Simulation summary

Formula, Space group, Theory, Cell volume per atom [Å³ per atom]
BaCu₂GaS₄, I4̄2m, DFT (r2SCAN), 21.1